Simulation summary

gas-phase oxidative addition Rh(EtCp)(CO) + CH3CH2I → Rh(C2H5)(EtCp)I(CO) by PBE0-D3(BJ)//ωB97X-D3(BJ) (remark: the same calculation in ωB97M-V missed its lab check on transition metals' reaction enthalpies) -> ΔH<sub>rxn</sub> at 298 K -201.5 kJ mol⁻¹
gas-phase ligand exchange Ru(acac)2(CO)2 + BH3 → RuH(acac)(CO)2 + BH2OC(CH3)(CHC(CH3)(O)), acac: acetylacetonate by ωB97M-V//ωB97X-D3(BJ) (remark: not checked against measurements) -> ΔH<sub>rxn</sub> at 298 K -109.1 kJ mol⁻¹, molar Gibbs energy change on reaction at 100 °C and a pressure of 1 bar -124.0 kJ mol⁻¹, molar Gibbs energy change on reaction at 200 °C and a pressure of 1 bar -128.8 kJ mol⁻¹, molar Gibbs energy change on reaction at 300 °C and a pressure of 1 bar -133.5 kJ mol⁻¹, molar Gibbs energy change on reaction at 400 °C and a pressure of 1 bar -138.3 kJ mol⁻¹
gas-phase formation of MoBr<sub>3</sub>I and AlBrI<sub>2</sub> from MoBr<sub>4</sub> and AlI<sub>3</sub> via ligand exchange by PW6B95-D3(BJ)//ωB97X-D3(BJ) (remark: not checked against measurements) -> ΔH<sub>rxn</sub> at 298 K -10.6 kJ mol⁻¹
gas-phase formation of RhH<sub>2</sub>Cl and SiH<sub>3</sub>Cl from RhHCl<sub>2</sub> and SiH<sub>4</sub> via ligand exchange by ωB97M-V//ωB97X-D3(BJ) (remark: not checked against measurements) -> ΔH<sub>rxn</sub> at 298 K -64.3 kJ mol⁻¹, molar Gibbs energy change on reaction at 100 °C and a pressure of 1 bar -64.6 kJ mol⁻¹, molar Gibbs energy change on reaction at 200 °C and a pressure of 1 bar -65.2 kJ mol⁻¹, molar Gibbs energy change on reaction at 300 °C and a pressure of 1 bar -65.7 kJ mol⁻¹, molar Gibbs energy change on reaction at 400 °C and a pressure of 1 bar -66.4 kJ mol⁻¹
protonolysis reaction WH<sub>2</sub>Br<sub>3</sub>(g) + H<sub>2</sub>(g) → WH<sub>3</sub>Br<sub>2</sub>(g) + HBr(g) by PBE0-D3(BJ)//ωB97X-D3(BJ) (remark: the same calculation in ωB97M-V missed its lab check on transition metals' reaction enthalpies; strong spin-orbit coupling is left out) -> ΔH<sub>rxn</sub> at 298 K 106.5 kJ mol⁻¹
the gas-phase protolysis Ru(acac)3 + HCl → Ru(acac)2Cl + Hacac, Hacac: acetylacetone (enol), acac: acetylacetonate by ωB97M-V//ωB97X-D3(BJ) (remark: this method missed its lab check on transition metals' reaction enthalpies) -> ΔH<sub>rxn</sub> at 298 K 82.4 kJ mol⁻¹, molar Gibbs energy change on reaction at 100 °C and a pressure of 1 bar 60.2 kJ mol⁻¹, molar Gibbs energy change on reaction at 200 °C and a pressure of 1 bar 53.9 kJ mol⁻¹, molar Gibbs energy change on reaction at 300 °C and a pressure of 1 bar 47.7 kJ mol⁻¹, molar Gibbs energy change on reaction at 400 °C and a pressure of 1 bar 41.6 kJ mol⁻¹
gas-phase abstraction Co(EtCp)2 + H → Co(cyclo[C(CHCH3)CHCHCHCH])(EtCp) + H2 by ωB97M-V//ωB97X-D3(BJ) (remark: this method missed its lab check on transition metals' reaction enthalpies) -> ΔH<sub>rxn</sub> at 298 K -69.2 kJ mol⁻¹, molar Gibbs energy change on reaction at 100 °C and a pressure of 1 bar -80.8 kJ mol⁻¹, molar Gibbs energy change on reaction at 200 °C and a pressure of 1 bar -83.5 kJ mol⁻¹, molar Gibbs energy change on reaction at 300 °C and a pressure of 1 bar -86.1 kJ mol⁻¹, molar Gibbs energy change on reaction at 400 °C and a pressure of 1 bar -88.6 kJ mol⁻¹
gas-phase formation of SnH<sub>2</sub> and AlH<sub>2</sub>Cl from SnHCl and AlH<sub>3</sub> via ligand exchange by PW6B95-D3(BJ)//ωB97X-D3(BJ) (remark: not checked against measurements) -> ΔH<sub>rxn</sub> at 298 K -23.9 kJ mol⁻¹
the gas-phase ligand exchange TaH2(CH3)Cl2 + BH3 → TaH3Cl2 + BH2CH3 by CCSD(T)//ωB97X-D3(BJ) (remark: not checked against measurements) -> ΔH<sub>rxn</sub> at 298 K -16.5 kJ mol⁻¹
protonolysis reaction MoBr<sub>4</sub>(g) + HCl(g) → MoBr<sub>3</sub>Cl(g) + HBr(g) by r²SCAN-D4//ωB97X-D3(BJ) (remark: the same calculation in ωB97M-V missed its lab check on transition metals' reaction enthalpies) -> ΔH<sub>rxn</sub> at 298 K 6.1 kJ mol⁻¹
gas-phase formation of GaH<sub>2</sub>(C<sub>2</sub>H<sub>5</sub>) and AlH<sub>2</sub>(C<sub>2</sub>H<sub>5</sub>) from GaH(C<sub>2</sub>H<sub>5</sub>)<sub>2</sub> and AlH<sub>3</sub> via ligand exchange by r²SCAN-D4//ωB97X-D3(BJ) (remark: not checked against measurements) -> ΔH<sub>rxn</sub> at 298 K -10.0 kJ mol⁻¹
formation of WO<sub>2</sub>(GeH<sub>2</sub>Cl)Cl from WO<sub>2</sub>Cl<sub>2</sub> and GeH<sub>2</sub> via gas-phase insertion by CCSD(T)//ωB97X-D3(BJ) (remark: the same calculation in ωB97M-V missed its lab check on transition metals' reaction enthalpies) -> ΔH<sub>rxn</sub> at 298 K -130.4 kJ mol⁻¹
the gas-phase protolysis RhCl3 + CH3C(O)OH → Rh(CH3C(O)O)Cl2 + HCl by PW6B95-D3(BJ)//ωB97X-D3(BJ) (remark: the same calculation in ωB97M-V missed its lab check on transition metals' reaction enthalpies; a ground state's spin is unsure) -> ΔH<sub>rxn</sub> at 298 K -29.3 kJ mol⁻¹
the gas-phase reaction Hf(CH3O)(MeCp)2(CH3) + cyclo[CH2SiH2CH2SiH2] → Hf(CH2SiH2CH2SiH2OCH3)(MeCp)2(CH3), second reactant: a molecular model of a carbosilane ring of two Si; surface modeled: a low-k organosilicate by r²SCAN-D4//ωB97X-D3(BJ) (remark: not checked against measurements) -> ΔH<sub>rxn</sub> at 298 K -38.6 kJ mol⁻¹
gas-phase ligand exchange between Si(CH<sub>3</sub>)<sub>3</sub>(N(CH<sub>3</sub>)<sub>2</sub>) and GeH<sub>4</sub> to give SiH(CH<sub>3</sub>)<sub>2</sub>(N(CH<sub>3</sub>)<sub>2</sub>) and GeH<sub>3</sub>CH<sub>3</sub> by r²SCAN-D4//ωB97X-D3(BJ) (remark: not checked against measurements) -> ΔH<sub>rxn</sub> at 298 K 21.0 kJ mol⁻¹
vapor-phase conversion of TaBr<sub>5</sub> to Ta(N(CH<sub>3</sub>)<sub>2</sub>)Br<sub>4</sub> by protonolysis with HN(CH<sub>3</sub>)<sub>2</sub> (byproduct HBr) by ωB97M-V//ωB97X-D3(BJ) (remark: this method missed its lab check on transition metals' reaction enthalpies) -> ΔH<sub>rxn</sub> at 298 K -6.7 kJ mol⁻¹, molar Gibbs energy change on reaction at 100 °C and a pressure of 1 bar -4.1 kJ mol⁻¹, molar Gibbs energy change on reaction at 200 °C and a pressure of 1 bar -3.3 kJ mol⁻¹, molar Gibbs energy change on reaction at 300 °C and a pressure of 1 bar -2.7 kJ mol⁻¹, molar Gibbs energy change on reaction at 400 °C and a pressure of 1 bar -2.2 kJ mol⁻¹
gas-phase ligand exchange NbH3Cp2 + Zn(C2H5)2 → NbH2(C2H5)Cp2 + ZnH(C2H5) by ωB97M-V//ωB97X-D3(BJ) (remark: not checked against measurements) -> ΔH<sub>rxn</sub> at 298 K 45.5 kJ mol⁻¹, molar Gibbs energy change on reaction at 100 °C and a pressure of 1 bar 52.2 kJ mol⁻¹, molar Gibbs energy change on reaction at 200 °C and a pressure of 1 bar 53.2 kJ mol⁻¹, molar Gibbs energy change on reaction at 300 °C and a pressure of 1 bar 54.0 kJ mol⁻¹, molar Gibbs energy change on reaction at 400 °C and a pressure of 1 bar 54.7 kJ mol⁻¹
gas-phase oxidative addition of HBr to PtCl₂(CO)₂ to form PtHBrCl₂(CO)₂ by PBE0-D3(BJ)//ωB97X-D3(BJ) (remark: the same calculation in ωB97M-V missed its lab check on transition metals' reaction enthalpies) -> ΔH<sub>rxn</sub> at 298 K 92.2 kJ mol⁻¹
protonolysis reaction RuO(OH)<sub>2</sub>F<sub>2</sub>(g) + H<sub>2</sub>O(g) → RuO(OH)<sub>3</sub>F(g) + HF(g) by ωB97M-V//ωB97X-D3(BJ) (remark: this method missed its lab check on transition metals' reaction enthalpies) -> ΔH<sub>rxn</sub> at 298 K -16.6 kJ mol⁻¹, molar Gibbs energy change on reaction at 100 °C and a pressure of 1 bar -13.6 kJ mol⁻¹, molar Gibbs energy change on reaction at 200 °C and a pressure of 1 bar -12.9 kJ mol⁻¹, molar Gibbs energy change on reaction at 300 °C and a pressure of 1 bar -12.2 kJ mol⁻¹, molar Gibbs energy change on reaction at 400 °C and a pressure of 1 bar -11.7 kJ mol⁻¹
MoBr<sub>3</sub> + SiBrCl<sub>3</sub> abstraction channel of the gas-phase MoBr<sub>4</sub> + SiCl<sub>3</sub> reaction by r²SCAN-D4//ωB97X-D3(BJ) (remark: the same calculation in ωB97M-V missed its lab check on transition metals' reaction enthalpies) -> ΔH<sub>rxn</sub> at 298 K -73.7 kJ mol⁻¹
gas-phase protolysis TaH3Cp2 + CH3C(O)OH → TaH3(CH3C(O)O)Cp + CpH by PW6B95-D3(BJ)//ωB97X-D3(BJ) (remark: the same calculation in ωB97M-V missed its lab check on transition metals' reaction enthalpies) -> ΔH<sub>rxn</sub> at 298 K 81.4 kJ mol⁻¹
gas-phase reaction RuBr3 + NH3 → RuBr2(NH2) + HBr by CCSD(T)//PBE0-D3(BJ) (remark: not checked against measurements; a ground state's spin is unsure; the program warned about an electronic state) -> enthalpy of reaction at 298 K 53.6 kJ mol⁻¹
the gas-phase abstraction Pt(CH3)2(cod) + Br → Pt(CH2)(CH3)(cod) + HBr, cod: 1,5-cyclooctadiene by r²SCAN-D4//ωB97X-D3(BJ) (remark: the same calculation in ωB97M-V missed its lab check on transition metals' reaction enthalpies) -> ΔH<sub>rxn</sub> at 298 K 18.7 kJ mol⁻¹
gas-phase oxidative addition Ir(hfac)(CO)<sub>2</sub> + H<sub>2</sub>O → IrH(hfac)(OH)(CO)<sub>2</sub>, hfac: hexafluoroacetylacetonate by PW6B95-D3(BJ)//ωB97X-D3(BJ) (remark: the same calculation in ωB97M-V missed its lab check on transition metals' reaction enthalpies) -> ΔH<sub>rxn</sub> at 298 K 47.3 kJ mol⁻¹
gas-phase protolysis MnCp2 + PH3 → Mn(PH2)Cp + CpH by PBE0-D3(BJ)//ωB97X-D3(BJ) (remark: the same calculation in ωB97M-V missed its lab check on transition metals' reaction enthalpies; a ground state's spin is unsure) -> ΔH<sub>rxn</sub> at 298 K 56.2 kJ mol⁻¹
protonolysis reaction WCl<sub>4</sub>I(g) + HI(g) → WCl<sub>3</sub>I<sub>2</sub>(g) + HCl(g) by PW6B95-D3(BJ)//ωB97X-D3(BJ) (remark: the same calculation in ωB97M-V missed its lab check on transition metals' reaction enthalpies; strong spin-orbit coupling is left out) -> ΔH<sub>rxn</sub> at 298 K -1.8 kJ mol⁻¹
gas-phase formation of WH<sub>3</sub>Br<sub>2</sub> and BH<sub>2</sub>Br from WH<sub>2</sub>Br<sub>3</sub> and BH<sub>3</sub> via ligand exchange by PW6B95-D3(BJ)//ωB97X-D3(BJ) (remark: not checked against measurements; strong spin-orbit coupling is left out) -> ΔH<sub>rxn</sub> at 298 K 30.1 kJ mol⁻¹
the gas-phase protolysis GaH2(C2H5) + H2 → GaH3 + C2H6 by CCSD(T)//ωB97X-D3(BJ) -> ΔH<sub>rxn</sub> at 298 K -25.0 kJ mol⁻¹
the gas-phase protolysis PtH2(MeCp)(CH3) + H2 → PtH3(MeCp) + CH4 by r²SCAN-D4//ωB97X-D3(BJ) (remark: the same calculation in ωB97M-V missed its lab check on transition metals' reaction enthalpies) -> ΔH<sub>rxn</sub> at 298 K -78.5 kJ mol⁻¹
protonolysis reaction In(CH<sub>3</sub>)<sub>3</sub>(g) + PH<sub>3</sub>(g) → In(CH<sub>3</sub>)<sub>2</sub>(PH<sub>2</sub>)(g) + CH<sub>4</sub>(g) by r²SCAN-D4//ωB97X-D3(BJ) -> ΔH<sub>rxn</sub> at 298 K -84.2 kJ mol⁻¹
gas-phase silylation Cu(hfac)(cod) + SiH4 → Cu(SiH3)(cod) + Hhfac, Hhfac: hexafluoroacetylacetone (enol), cod: 1,5-cyclooctadiene, hfac: hexafluoroacetylacetonate by r²SCAN-D4//ωB97X-D3(BJ) (remark: not checked against measurements) -> ΔH<sub>rxn</sub> at 298 K 160.0 kJ mol⁻¹
gas-phase formation of Al(C<sub>2</sub>H<sub>5</sub>)<sub>2</sub>Cl and Zn(C<sub>2</sub>H<sub>5</sub>)Cl from Al(C<sub>2</sub>H<sub>5</sub>)Cl<sub>2</sub> and Zn(C<sub>2</sub>H<sub>5</sub>)<sub>2</sub> via ligand exchange by ωB97M-V//ωB97X-D3(BJ) (remark: not checked against measurements) -> ΔH<sub>rxn</sub> at 298 K -5.9 kJ mol⁻¹, molar Gibbs energy change on reaction at 100 °C and a pressure of 1 bar -1.9 kJ mol⁻¹, molar Gibbs energy change on reaction at 200 °C and a pressure of 1 bar -0.8 kJ mol⁻¹, molar Gibbs energy change on reaction at 300 °C and a pressure of 1 bar 0.4 kJ mol⁻¹, molar Gibbs energy change on reaction at 400 °C and a pressure of 1 bar 1.5 kJ mol⁻¹